Computed values

Formula & Space group & Functional & Result \\
\hline
Ag1 H4 Te1 & C2/m & HSE06 & theoretical energy band gap 0.80 eV \\
Mg2 Ni2 Sn1 & Immm & r²SCAN & interband contribution to ε$_{2}$ at 0.5 eV 81; interband contribution to ε$_{2}$ at 0.75 eV 19; interband contribution to ε$_{2}$ at 1 eV 15; interband contribution to ε$_{2}$ at 1.25 eV 21; interband contribution to ε$_{2}$ at 1.5 eV 16; interband contribution to ε$_{2}$ at 2 eV 14 \\
Br1 Cu1 O4 Tc1 & P-1 & HSE06 & theoretical energy band gap 1.92 eV \\
F2 K1 O2 & C2/m & r2SCAN+rVV10 & energy above the ground-state hull 54 meV/atom; crystal binding energy relative to isolated atoms 2.91 eV atom⁻¹; mass density 2.27 g cm⁻³ \\
Cr1 Cu1 Ga2 Ir4 & P4/mmm & r²SCAN & per-atom electron population of the occupied Ga(4s) states 1.2; centre of gravity of the occupied Ga 4s states with respect to the Fermi energy -7.90 eV; per-atom electron population of the occupied Ga(4p) states 2.4; centre of gravity of the occupied Ga 4p states with respect to the Fermi energy -4.71 eV \\
Ge1 Ni6 Sn1 & P-6m2 & r²SCAN & interband contribution to ε$_{2}$ at 3 eV 7.8; interband contribution to ε$_{2}$ at 5 eV 11 \\
Sr2OSe & P21/c & HSE06 & theoretical energy band gap 4.17 eV \\
Ta2Nb4C3S3 & C2/c & r²SCAN & electric field gradient V$_{zz}$ at Ta 8.54 ×10²¹ V/m²; asymmetry parameter η of the Ta EFG tensor 0.06; size of the Ta NMR quadrupolar coupling C$_{Q}$ 655 MHz; highest pure quadrupole resonance frequency of tantalum 140 MHz \\
Co1 Fe2 Ni8 & C2/m & r²SCAN & magnetic moment per atom 1.20 μ_B/atom \\
La3Ni2Zn4 & C2/m & r²SCAN & avg. Bader vol. (La) 23.2 Å3; avg. Bader vol. (Ni) 20.7 Å3; avg. Bader vol. (Zn) 20.6 Å3 \\
Ag2 Bi1 F8 K1 & P-1 & HSE06 & theoretical direct gap E$_{g}$^dir 2.80 eV; theoretical band gap in the presence of spin-orbit coupling 2.67 eV \\
Ga1 Mn5 Ru6 & Cmmm & r²SCAN & Mn–Ru nearest-neighbor distance 2.57 angstrom; Ru–Ga nearest-neighbor distance 2.60 angstrom \\